Simulation summary

Calculations on Mn2CsSbBr2 in P-1, triclinic with r2SCAN+rVV10 yield a calculated density of 4.44 g cm⁻³, an E_hull (compound itself excluded from the hull) of 110 meV per atom, a cohesive energy of 3.24 eV atom⁻¹ and a Fermi-level density of states of 0.09 per eV per atom.
With r2SCAN, we obtain for the Mn-Co-Rh compound MnCo2Rh in F-43m, cubic a calculated density of 9.04 g cm⁻³, an E_hull (compound itself excluded from the hull) of 125 meV per atom, a cohesive energy of 4.60 eV atom⁻¹ and a Fermi-level density of states of 0.92 per eV per atom.
Calculations on Cu2ZnO2 (copper zinc oxide) in P1, triclinic with r2SCAN yield a calculated density of 6.06 g cm⁻³, an E_hull (compound itself excluded from the hull) of 145 meV per atom and a cohesive energy of 3.81 eV atom⁻¹.
With r2SCAN+rVV10, we obtain for MnPdSb6 (manganese palladium antimonide) in C2/m, monoclinic a calculated density of 7.03 g cm⁻³, an E_hull (compound itself excluded from the hull) of 33 meV per atom, a cohesive energy of 3.24 eV atom⁻¹ and a Fermi-level density of states of 0.43 per eV per atom.
With r2SCAN, we obtain for K2NiF4-type HfSr2O4 a calculated density of 6.51 g cm⁻³, an E_hull (compound itself excluded from the hull) of 25 meV per atom and a cohesive energy of 6.48 eV atom⁻¹.
With r2SCAN, we obtain for Sc2IrO5 (scandium iridium oxide) in C2/c, monoclinic a calculated density of 6.41 g cm⁻³, an E_hull (compound itself excluded from the hull) of 107 meV per atom and a cohesive energy of 6.33 eV atom⁻¹.
With r2SCAN+rVV10, we obtain for Sn(OH)Br in P42/nmc a calculated density of 4.19 g cm⁻³, an E_hull (compound itself excluded from the hull) of 29 meV per atom and a cohesive energy of 3.59 eV atom⁻¹.
Calculations on NaSmUO5 in P-1 with r2SCAN yield a calculated density of 6.87 g cm⁻³.
Calculations on NaIn4PbSb3 in P-43m with r2SCAN+rVV10 yield a calculated density of 5.86 g cm⁻³, an E_hull (compound itself excluded from the hull) of 71 meV per atom, a cohesive energy of 2.71 eV atom⁻¹ and a Fermi-level density of states of 0.00 per eV per atom.
With r2SCAN+rVV10, we obtain for Cu2Sn2O5 in P-1 a calculated density of 5.87 g cm⁻³, an E_hull (compound itself excluded from the hull) of 170 meV per atom and a cohesive energy of 4.58 eV atom⁻¹.
With r2SCAN, we obtain for HgSiSF6 in P-1, triclinic (nonmagnetic calculation) a calculated density of 5.04 g cm⁻³ and a cohesive energy of 3.84 eV atom⁻¹.
Calculations on Pm3TlC (promethium thallium carbide) in Pm-3m, cubic with r2SCAN+rVV10 yield a calculated density of 8.36 g cm⁻³, an E_hull (compound itself excluded from the hull) of -87 meV per atom and a Fermi-level density of states of 0.25 per eV per atom.
With r2SCAN+U, we obtain for YNiCoO4 (yttrium nickel cobalt oxide) in Pnma, orthorhombic a calculated density of 6.39 g cm⁻³ and an E_hull (compound itself excluded from the hull) of 60 meV per atom.
Calculations on Au2CuGeP2 in P-1, triclinic with r2SCAN+rVV10 yield a calculated density of 9.16 g cm⁻³, an E_hull (compound itself excluded from the hull) of 45 meV per atom, a cohesive energy of 3.91 eV atom⁻¹ and a Fermi-level density of states of 0.21 per eV per atom.
Calculations on Sr4NiO5 (strontium nickel oxide) in C2/m, monoclinic with r2SCAN+U yield a calculated density of 5.29 g cm⁻³ and an E_hull (compound itself excluded from the hull) of 41 meV per atom.
With r2SCAN, we obtain for Ba3Bi2Se6 in C2/m (no spin) a calculated density of 5.71 g cm⁻³ and a cohesive energy of 3.77 eV atom⁻¹.
With r2SCAN, we obtain for SrCuIn5 in I4mm (no spin) a calculated density of 6.69 g cm⁻³, a cohesive energy of 2.78 eV atom⁻¹ and a Fermi-level density of states of 0.295 per eV per atom.
Calculations on Pb5SnO8 in P2/m with r2SCAN+rVV10 yield a calculated density of 9.51 g cm⁻³, an E_hull (compound itself excluded from the hull) of 37 meV per atom and a cohesive energy of 4.34 eV atom⁻¹.
Calculations on Ni2TeS2 in Pmma, orthorhombic with r2SCAN+rVV10 yield a calculated density of 5.90 g cm⁻³, an E_hull (compound itself excluded from the hull) of 51 meV per atom, a cohesive energy of 4.07 eV atom⁻¹ and a Fermi-level density of states of 0.52 per eV per atom.
Calculations on AlLuB2O6 in C2/c, monoclinic with r2SCAN yield a calculated density of 6.28 g cm⁻³, an E_hull (compound itself excluded from the hull) of 32 meV per atom and a cohesive energy of 6.86 eV atom⁻¹.
With r2SCAN+rVV10, we obtain for GeSi2N4 in P21/m a calculated density of 4.00 g cm⁻³ and a cohesive energy of 5.66 eV atom⁻¹.
With r2SCAN, we obtain for BiSnCl5 in P-1 a calculated density of 4.34 g cm⁻³, an E_hull (compound itself excluded from the hull) of -5 meV per atom and a cohesive energy of 2.87 eV atom⁻¹.
With r2SCAN, we obtain for CaSc5V3 in P63/mcm a calculated density of 3.38 g cm⁻³, an E_hull (compound itself excluded from the hull) of 199 meV per atom, a cohesive energy of 3.83 eV atom⁻¹ and a Fermi-level density of states of 0.81 per eV per atom.
Calculations on SrMo2O5 in Pmma with r2SCAN yield a calculated density of 6.33 g cm⁻³, an E_hull (compound itself excluded from the hull) of 80 meV per atom, a cohesive energy of 5.83 eV atom⁻¹ and a Fermi-level density of states of 0.16 per eV per atom.